Calculated properties

borophosphosilicate glass with three B and two P to 14 Si (modelled as Si28B6P4O75), reaction P=O + H2 → P(H)-OH of one molecule with one P=O bond, at one 1.45 Å bond picked as typical, with the attacked P bonded to O at 1.45, O at 1.56, O at 1.56 and O at 1.58 Å, and the double bond's O to 1 P by r2SCAN+rVV10 (remark: barely checked against measurements; the glass is a bond-switching model; probably about 0.2 eV too low, to judge by coupled cluster on molecules) → transition-state energy (relative to the free gas and the empty glass) 2.15 eV, activation barrier (from the molecule's lowest state beside the bond) 1.88 eV
Si₂₂C₂₂O₃₃H₆₆ supercell representing low-k OSG (SiCOH) with one terminal methyl per Si, reaction Si-CH3 + HBr → Si-Br + CH4 of one molecule with one Si-CH3 bond, scission of a representative 1.84 Å bond, with 3 O and 1 C around the attacked silicon and 3 H and 1 Si around the leaving carbon, whose other bonds lie 109°, 112° and 112° from it by r2SCAN on r2SCAN+rVV10 geometries (remark: barely checked against measurements; the glass is a bond-switching model; probably about 0.2 eV too low, to judge by coupled cluster on molecules) → transition-state energy (relative to the free gas and the empty glass) 1.75 eV, activation barrier (from the molecule's lowest state beside the bond) 1.98 eV
β-Si₃N₄(101̄0) with 4.5 × 10¹⁴ NH₂/cm² and 4.5 × 10¹⁴ NH/cm², etch step (*N)3Si(NH2) + HCl(g) → (*N)3SiCl + NH3(g) (HCl replacing NH2), computational cell spanning 1.32 nm² in the surface plane by rev-vdW-DF2//r2SCAN+rVV10 (remark: r2SCAN+rVV10 missed its lab check on barriers; a higher saddle may lie on the way; a lower path may exist; the saddle covers only a later part of the step) → transition-state energy (relative to the separated reactants) -0.18 eV
amorphous SiO₂ with one OH group per six Si atoms (Si₃₆O₇₅H₆ model), reaction Si-OH + CH3OH → Si-OCH3 + H2O of one molecule with one Si-OH bond, one site selected for a low-lying product, d(Si–O) = 1.62 Å, ∠Si–O–H = 115°, attacked Si with 4 O neighbors, leaving O with 1 H and 1 Si by r2SCAN+rVV10 (remark: barely checked against measurements; the glass is a bond-switching model; probably about 0.2 eV too low, to judge by coupled cluster on molecules) → transition-state energy (relative to the free gas and the empty glass) 0.97 eV, activation barrier (from the molecule's lowest state beside the bond) 1.72 eV